magnesium aluminate (MgAl2O4) [Cmcm] was studied in LDA (remark: doubtful: it includes the strain energy of another functional's geometry), where its relative total energy (R3m phase taken as zero) equals 0.78 meV atom⁻¹.

Within r²SCAN, zinc-blende tin carbide is found to have a relative total energy (R3m phase taken as zero) of 0.65 meV atom⁻¹.

Within r²SCAN, silicon carbide (SiC) [P-6m2] (remark: doubtful: it includes the strain energy of another functional's geometry) is found to have a relative total energy (R3m phase taken as zero) of 1479 meV atom⁻¹.

Within r²SCAN, spinel magnesium gallate (remark: doubtful: it includes the strain energy of another functional's geometry) is found to have a relative total energy (R3m phase taken as zero) of -13.02 meV atom⁻¹.

Within PET-OMAD-S (machine-learned potential), CuAsSe2 [P-4m2] is found to have a relative total energy (R3m phase taken as zero) of -15.16 meV atom⁻¹.

ordered Mg0.5Zn0.5Se [R-3m] was studied in vdW-DF-cx, where its relative total energy (R3m phase taken as zero) equals 94.14 meV atom⁻¹.

Within vdW-DF-C09, cubic potassium niobate (remark: doubtful: it includes the strain energy of another functional's geometry) is found to have a relative total energy (R3m phase taken as zero) of 3.42 meV atom⁻¹.

Within WC, strontium titanate (SrTiO3) [P4mm] (remark: doubtful: it includes the strain energy of another functional's geometry) is found to have a relative total energy (R3m phase taken as zero) of -2.98 meV atom⁻¹.

monoclinic InSe [C2/m] was studied in LDA (VWN) (remark: doubtful: it includes the strain energy of another functional's geometry), where its relative total energy (R3m phase taken as zero) equals 3.73 meV atom⁻¹.

Within r²SCAN, cubic germanium telluride (remark: doubtful: it includes the strain energy of another functional's geometry) is found to have a relative total energy (R3m phase taken as zero) of 36.16 meV atom⁻¹.

Within r2SCAN+D4, 2H-cadmium iodide (remark: doubtful: it includes the strain energy of another functional's geometry) is found to have a relative total energy (R3m phase taken as zero) of -1.04 meV atom⁻¹.

SiSn [Pm-3m] was studied in GFN1-xTB (tight binding), where its relative total energy (R3m phase taken as zero) equals -210.2 meV atom⁻¹.

ordered Cd0.5Zn0.5Se [P-4m2] was studied in Stillinger-Weber (force field), where its relative total energy (R3m phase taken as zero) equals -5.67 meV atom⁻¹.

Within PW91+U, sphalerite (zinc sulfide) (remark: doubtful: it includes the strain energy of another functional's geometry) is found to have a relative total energy (R3m phase taken as zero) of -1.03 meV atom⁻¹.

Within BLYP, tetragonal PbTiO3 [P4mm] is found to have a relative total energy (R3m phase taken as zero) of -35.62 meV atom⁻¹.

barium titanate (BaTiO3) [Amm2] was studied in MACE-MPA-0 (machine-learned potential), where its relative total energy (R3m phase taken as zero) equals 0.91 meV atom⁻¹.

1T-tungsten disulfide was studied in r²SCAN (remark: doubtful: it includes the strain energy of another functional's geometry), where its relative total energy (R3m phase taken as zero) equals 322.3 meV atom⁻¹.

Within WC, BiAs [P63/mmc] (remark: doubtful: it includes the strain energy of another functional's geometry) is found to have a relative total energy (R3m phase taken as zero) of 102.2 meV atom⁻¹.

germanium selenide (GeSe) [F-43m] was studied in PET-OMAD-S (machine-learned potential), where its relative total energy (R3m phase taken as zero) equals 325.4 meV atom⁻¹.

lithium niobate (LiNbO3) [Pm-3m] was studied in GGA-PBE, where its relative total energy (R3m phase taken as zero) equals 86.83 meV atom⁻¹.

Within GGA-PBEsol, ordered ZnSe0.5Te0.5 [P-4m2] (remark: doubtful: it includes the strain energy of another functional's geometry) is found to have a relative total energy (R3m phase taken as zero) of -4.83 meV atom⁻¹.

bismuth phosphide (BiP) [F-43m] was studied in LDA (VWN) (remark: doubtful: it includes the strain energy of another functional's geometry), where its relative total energy (R3m phase taken as zero) equals 376.7 meV atom⁻¹.

Within PBE+D3(BJ), MgZnO2 [P3m1] is found to have a relative total energy (R3m phase taken as zero) of -16.30 meV atom⁻¹.

Within GGA-PBEsol, ordered Cd0.5Zn0.5S [P-4m2] is found to have a relative total energy (R3m phase taken as zero) of -15.20 meV atom⁻¹.